Simulation summary

* SiO₂/Si(001) structure after nitridation, Si atom (bonded to 1 F at 1.62 Å, 1 N at 1.74 Å and 2 Si at 2.33 to 2.36 Å; bonded to the added F; 1.3 Å into the Si from the interface) at a regular Si-Si bond with added F (charge -1; 1.2 Å into the Si from the interface) in a stack: HSE06 ΔSCF (remark: atoms' shifts narrowly missed their lab check; one small model of the interface; atoms move off their sites; the frozen core made Si's shifts 12% too large in test molecules) change in the same atom's Si 2p binding energy on introducing the defect 0.51 eV
* MgO [Fm-3m], interstitial As: r²SCAN with HSE06 band edges (remark: a lower state may be missing; a charge may not be stable; an unsure finite-size correction; the carriers may be the host's own; the host's gap may be too narrow; the guest may have taken a host atom's site) ε(5+/3+) − E_v 0.04 eV, E_c − ε(5+/3+) 6.50 eV
* aminated m-HfO₂(001) with 3.8 bridging NH₂ and 3.8 bridging OH per nm², etch step *Hf + *NH2 + HI(g) → *Hf-I + NH3(g) (HI turning NH2 into NH3), surface area of 1.06 nm² per cell: ωB97M-V//r²SCAN+rVV10 (remark: not checked against measurements; the surface is metastable, as it has a lower form) ΔE_rxn (separated reactants → separated products) -0.20 eV, ΔE_rxn (separated reactants → separated products, most favourable site found) -0.41 eV, energy change from the separated reactants to the products as adsorbed, desorption not included -1.46 eV
* polar orthorhombic (Pca21) ZrO2 with Ti on 6.25% of the cation sites, (001) film at -2% biaxial strain, one quasi-random Zr30Ti2O64 cell, uniform polarization reversal with the polar and spacer layers swapping roles: r2SCAN meta-GGA (remark: not checked against measurements) energy barrier to polarisation reversal, ΔE_b 44.7 meV per formula unit, end-point energy difference of the switching path (final minus initial) at fixed dopant arrangement 0.0 meV per formula unit, spontaneous polarisation along c, taken as half the switched charge 59.1 μC/cm2
* amorphous InGaZnO₄ with a low mass density of 5.24 g cm⁻³, Zn atom (bonded to 4 O; 3.89 Å from the defect) at interstitial H (charge -1; as a hydroxyl; nearest metals Zn at 2.5 Å, Ga at 2.7 Å, In at 2.9 Å, Ga at 3.3 Å and Ga at 3.6 Å): r2SCAN meta-GGA (remark: not checked against measurements; a learned potential made the glass; metals trap two of the electrons, and in HSE06 such forms are almost never as stable as charge +1; includes a lasting rearrangement of the glass; without the cell's charged background, about 0.2 eV higher per unit of positive charge; with the core hole its sign may differ) ΔE_B(Zn 1s, initial state) with respect to the pristine-film Zn average -0.03 eV, initial-state chemical shift of the Zn 1s XPS binding energy from the same atom's defect-free value 0.04 eV
* diamond cubic Si [Fd-3m], Ag on Si's site next to interstitial H, charge -1, spin 1/2, about Cs symmetry, nucleus: Si with 4 Si at 2.35 to 2.36 Å, 3.8 Å from the atom with the most spin, mean of 2 alike, the higher in axial coupling's size of 2 such: DD-PBE0 on HSE06 geometries (remark: not fully relaxed; the isotropic part lacks core polarization) ²⁹Si isotropic hyperfine coupling constant -11.2 MHz, anisotropic ²⁹Si hyperfine constant b (A∥ = a + 2b) -2.14 MHz
* Al1 N1, complex of a vacancy on the aluminum sublattice and a boron substitutional on aluminum (VAl–BAl), ground-state configuration in each charge state: HSE06 hybrid DFT (remark: not checked against measurements) ε(-/2-) − E_v 2.40 eV, dε(-1/-2)/dP, referenced to the VBM 11 meV/GPa, rate of change with pressure of E_C − E_T for the (-1/-2) level 32 meV/GPa
* C11b MoSi2(110) / CsCl-type RhAl(110) junction, bottom layer named first, 8:11 surface-cell coincidence, residual strain ≤ 2.2%, close-packed rows at 13° to those of the preceding crystal: LAK + Landauer transport (remark: the same calculation in r2SCAN missed its lab check on sharp joins of pure metals; an idealized interface; sensitive to the cell, as the crystal has few channels) resistance–area product (RA) 16.9 fΩ m², average electron backscattering probability at the interface for incidence from the lower MoSi₂ 57.4 %, R̄ for electrons incident from the upper RhAl 89.3 %, Landauer conductance per unit cross-sectional area 0.04341 ×10¹⁵ S/m²